Calculated properties

Within DFT-r2SCAN, orthorhombic Ag3Sn (Pmmn) (D0ₐ type, lattice parameters ordered b < c < a) is found to have a q_Bader(Sn), 12-fold Ag-coordinated site of 0.25 e, a Bader charge of Ag on the site beside 8 Ag and 4 Sn, the lower of its 2 distinct values of -0.09 e and a QTAIM atomic charge of Ag at the site neighbouring 8 Ag and 4 Sn, the more positive of its 2 distinct values of -0.07 e.
Within r²SCAN on r²SCAN+rVV10 geometries, a surface Sn atom (bonded to 5 O, and to O of the adsorbate; 1.9 Å below the adsorbate-free surface's top heavy atom) beside the adsorbed product of the step OH* + AcOH → OAc* + H2O on rutile SnO2(110) bearing terminal and bridging OH at 4.7 and 4.7 nm⁻² respectively (surface concentration Γ = 0.78 nm⁻²) (remark: the product may have lower forms) is found to have a Bader atomic charge q(Sn) in the electronic ground state of 2.58 e and a Bader charge of Sn with the core hole (hole charge included) of 2.90 e.
Within r²SCAN on r²SCAN+rVV10 geometries, a Sn atom (bonded to 4 N, and to 3 W of the surface) of intact adsorbed Sn(NMe2)4 on bare (110)-oriented tungsten surface (surface concentration Γ = 0.88 nm⁻²) (remark: at best metastable, as a reacted form is lower) is found to have a Bader atomic charge q(Sn) in the electronic ground state of 1.51 e, a Bader charge of Sn with the core hole (hole charge included) of 1.52 e and a number of electrons gained by the adsorbate on core-hole formation from Bader analysis, which overestimates the charge transfer of 0.90.
Within DFT-r2SCAN, the (Sn_Ga–H_i) defect complex in GaAs (gallium(III) arsenide) (charge 0, atom: Sn with 1 H at 1.83 Å and 4 As at 2.59 to 2.83 Å, part of the defect) is found to have a ground-state q_Bader(Sn) of 0.99 e.
The (In_Sn–V_O) defect complex in romarchite (stannous oxide) (charge +1, atom: Sn with 3 O at 2.14 to 2.17 Å, 2.3 Å from the defect) was studied in DFT-r2SCAN, where its ground-state q_Bader(Sn) equals 1.25 e and its defect-induced change in the Bader charge on tin equals -0.07 e.